## Cu7GaSi2 (100) surface (space group I4/mmm), 4.0 Å thin film
BEEF-vdW results
remark: doubtful
work function Φ: 4.7 eV

## HfRhAs (10-10) surface (space group P-62m), 11.4 Å thin film
HSE results
work function Φ: 3.7 eV

## Ti2ZnO (110) surface (space group Cmcm), 8.7 Å thin film
vdW-DF3-opt2 results
work function Φ: 3.5 eV

## Ta3V2C5, (100) surface slab, slab thickness ca. 9 Å, Miller indices {211} in the underlying cubic lattice, W substitution at the outermost Ta positions
rev-vdW-DF2 results
work function Φ: 4.8 eV

## B20 NiSi (001) surface, 4.5 Å thin film
GGA-PBEsol results
work function Φ: 4.8 eV
lab value: NiSi (Pnma): work function = 4.7 eV

## ScCuIn (space group P63/mmc), (11-20) surface, 6.7 Å film
LDA results
work function Φ: 4.4 eV

## Ti2Mo3Si4 (010) surface (space group P2_1/c), 13.2 Å thin film
r2SCAN+SOC results
work function Φ: 4.0 eV

## Ag5Cu3 (100) surface (space group C2/m), 9.0 Å thin film
r²SCAN results
work function Φ: 4.2 eV

## PdSnSe2, (11-20) surface slab, ~8 Å thick, indexed on the ordered crystal's axes, outermost Sn replaced by Fe
HSE results
work function Φ: 5.5 eV

## SrCuMnTe3 (001) surface (space group P2_1/m), 9.0 Å thin film
LDA results
work function Φ: 5.2 eV

## HfPdSi2 (space group Pmc21), (010) surface, 13.9 Å film
EV93 results
work function Φ: 3.1 eV

## Ti6N2O (10-10) surface (space group P-31m), 17.8 Å thin film
WC results
work function Φ: 2.5 eV